{"formula": "Ti₃Co₄Al", "sg": "#123", "xc": "r2SCAN", "D(E) averaged from about 0.4 eV below to about 0.4 eV above EF [states/eV per atom]": 0.400, "spin polarization ratio near the Fermi energy [%]": 81.55, "largest atomic spin magnetic moment [Bohr magnetons]": 1.197}
{"formula": "L12 NbRu₃", "case": "Si-on-Nb substitution (Si_{Nb}), with 25% silicon", "xc": "MVS", "D(E) averaged from about 0.4 eV below to about 0.4 eV above EF [states/eV per atom]": 1.031}
{"formula": "VSiGe", "sg": "P3212", "xc": "LDA (VWN)", "D(E) averaged from about 0.4 eV below to about 0.4 eV above EF [states/eV per atom]": 0.498}
{"formula": "PtNi₆AgAl₈", "sg": "#65", "case": "neutral Ni vacancy defect (Vac_{Ni}) (site 3 of 3), 32-atom supercell", "xc": "PBEsol", "D(E) averaged from about 0.4 eV below to about 0.4 eV above EF [states/eV per atom]": 0.374}
{"formula": "LaYRu₂Si₂", "sg": "#99", "case": "Ti-on-Y substitution (Ti_{Y}), 1 of 4 replaced", "xc": "PBEsol", "D(E) averaged from about 0.4 eV below to about 0.4 eV above EF [states/eV per atom]": 0.642}
{"formula": "Mg₂Co₄As₃P", "sg": "#38", "xc": "PBEsol+SOC", "D(E) averaged from about 0.4 eV below to about 0.4 eV above EF [states/eV per atom]": 0.588, "largest atomic spin magnetic moment [Bohr magnetons]": 0.448, "maximum on-site orbital magnetic moment (absolute value) [Bohr magnetons]": 0.029, "mixing energy relative to MgCo₂P₂ and MgCo₂As₂ in the I4/mmm structure [meV/atom]": 8.069}
{"formula": "TaNbMo₅P₇", "sg": "#156", "case": "Cl-on-P substitution (Cl_{P}) (site 2 of 7), 1 of 21 replaced", "xc": "HSE06", "D(E) averaged from about 0.4 eV below to about 0.4 eV above EF [states/eV per atom]": 0.357}
{"formula": "Pt₅S₅Se₄Te", "sg": "#156", "xc": "HSE06+D3(BJ)", "D(E) averaged from about 0.4 eV below to about 0.4 eV above EF [states/eV per atom]": 0.171}
{"formula": "La₂Ru₃Ni", "sg": "#166", "case": "Sr-on-La substitution (Sr_{La}), 1 of 8 replaced", "xc": "r²SCAN+SOC", "D(E) averaged from about 0.4 eV below to about 0.4 eV above EF [states/eV per atom]": 0.866}
{"formula": "Si₅Ge₂Sn₃", "sg": "#44", "case": "neutral Ge vacancy defect (Vac_{Ge}) (next to 4 Sn), 30-atom supercell", "xc": "PBEsol", "D(E) averaged from about 0.4 eV below to about 0.4 eV above EF [states/eV per atom]": 0.183}
{"formula": "VCr₂Mn₃", "sg": "#123", "xc": "LDA", "D(E) averaged from about 0.4 eV below to about 0.4 eV above EF [states/eV per atom]": 1.405}
{"formula": "Hf₅NbIn₂", "sg": "#12", "case": "Zn-on-In substitution (Zn_{In}), 1 of 8 replaced", "xc": "r²SCAN+rVV10+SOC", "D(E) averaged from about 0.4 eV below to about 0.4 eV above EF [states/eV per atom]": 0.839}
{"formula": "TiAlN₂", "sg": "#122", "xc": "rMS-RPBEl", "D(E) averaged from about 0.4 eV below to about 0.4 eV above EF [states/eV per atom]": 0.483}
{"formula": "δ-AuSn", "sg": "P63/mmc", "xc": "TPSS", "D(E) averaged from about 0.4 eV below to about 0.4 eV above EF [states/eV per atom]": 0.345}
{"formula": "MoTaS2Se2", "sg": "P-6m2", "case": "neutral Ta interstitial, 24-atom cell", "xc": "SCAN", "D(E) averaged from about 0.4 eV below to about 0.4 eV above EF [states/eV per atom]": 0.267}
{"formula": "La2Rh4ZnGa3", "sg": "P-4m2", "xc": "HSE06", "D(E) averaged from about 0.4 eV below to about 0.4 eV above EF [states/eV per atom]": 0.383}
{"formula": "PtCo3Ge4", "sg": "Pm", "xc": "r2SCAN", "D(E) averaged from about 0.4 eV below to about 0.4 eV above EF [states/eV per atom]": 0.540}
{"formula": "Sc2RhGa3", "sg": "P63/mmc", "xc": "r²SCAN+D3(BJ)", "remark": "doubtful: the average over energy may be far from the value at the Fermi level itself, and can even change the other way", "D(E) averaged from about 0.4 eV below to about 0.4 eV above EF [states/eV per atom]": 0.538}
{"formula": "ZrTaSe2Te2", "sg": "P-3m1", "xc": "HSE06+D3(BJ)", "D(E) averaged from about 0.4 eV below to about 0.4 eV above EF [states/eV per atom]": 0.327}
{"formula": "BaSr3Zn2", "sg": "C2/m", "xc": "SOGGA", "D(E) averaged from about 0.4 eV below to about 0.4 eV above EF [states/eV per atom]": 1.220}
{"formula": "Y₃Ag₂Al₇", "sg": "#166", "xc": "r²SCAN+D3(BJ)+SOC", "D(E) averaged from about 0.4 eV below to about 0.4 eV above EF [states/eV per atom]": 0.340}
{"formula": "CoRh2S4", "sg": "Fd-3m", "xc": "HSE03", "D(E) averaged from about 0.4 eV below to about 0.4 eV above EF [states/eV per atom]": 0.535}
{"formula": "CaLaY₂Ru", "sg": "#123", "case": "neutral La vacancy defect (Vac_{La}), 30-atom supercell", "xc": "HSE06", "D(E) averaged from about 0.4 eV below to about 0.4 eV above EF [states/eV per atom]": 0.732}
{"formula": "Heusler NbCo₂Al", "sg": "#225", "case": "Bi-on-Co substitution (Bi_{Co}), 1 of 16 replaced", "xc": "r2SCAN", "D(E) averaged from about 0.4 eV below to about 0.4 eV above EF [states/eV per atom]": 0.268, "spin polarization ratio near the Fermi energy [%]": 63.45, "M_tot per cell [Bohr magnetons]": 17.97, "largest atomic spin magnetic moment [Bohr magnetons]": 1.349}
{"formula": "CaRh₃Ga₂", "sg": "#191", "case": "neutral H interstitial (Hᵢ), 36-atom supercell", "xc": "HISS", "D(E) averaged from about 0.4 eV below to about 0.4 eV above EF [states/eV per atom]": 0.349}
{"formula": "CrSnO₂", "sg": "#194", "case": "neutral Sn vacancy defect (Vac_{Sn}), 32-atom supercell", "xc": "r²SCAN+rVV10", "remark": "doubtful", "D(E) averaged from about 0.4 eV below to about 0.4 eV above EF [states/eV per atom]": 0.149, "spin polarization ratio near the Fermi energy [%]": 29.40}
{"formula": "Ta₃NbW₄", "sg": "#47", "case": "neutral Ta vacancy defect (Vac_{Ta}) (site 1 of 2), 32-atom supercell", "xc": "r2SCAN", "D(E) averaged from about 0.4 eV below to about 0.4 eV above EF [states/eV per atom]": 0.766}
{"formula": "BaAg₂BiP", "sg": "#129", "case": "Mg-on-Ag substitution (Mg_{Ag}) (4-fold site), 1 of 16 replaced", "xc": "HSE06", "D(E) averaged from about 0.4 eV below to about 0.4 eV above EF [states/eV per atom]": 0.171}
{"formula": "Sn₄S₆SeTe", "sg": "#156", "case": "Al-on-Sn substitution (Al_{Sn}) (site 4 of 4), 1 of 16 replaced", "xc": "r²SCAN+D3(BJ)-ATM", "D(E) averaged from about 0.4 eV below to about 0.4 eV above EF [states/eV per atom]": 0.221}
{"formula": "Ti₃Ir", "sg": "#225", "case": "neutral B interstitial (Bᵢ), 32-atom supercell", "xc": "PBEsol", "D(E) averaged from about 0.4 eV below to about 0.4 eV above EF [states/eV per atom]": 1.295}
{"formula": "TiNbSi₂As₂", "sg": "#99", "case": "neutral As vacancy defect (Vac_{As}) (next to 4 As, 4 Nb and 1 Ti), 24-atom supercell", "xc": "TM", "D(E) averaged from about 0.4 eV below to about 0.4 eV above EF [states/eV per atom]": 0.411}
{"formula": "IrPt₂Al₃", "sg": "#139", "case": "neutral Al vacancy defect (Vac_{Al}) (next to 4 Al, 2 Ir and 6 Pt), 24-atom supercell", "xc": "rev-vdW-DF2", "D(E) averaged from about 0.4 eV below to about 0.4 eV above EF [states/eV per atom]": 0.223}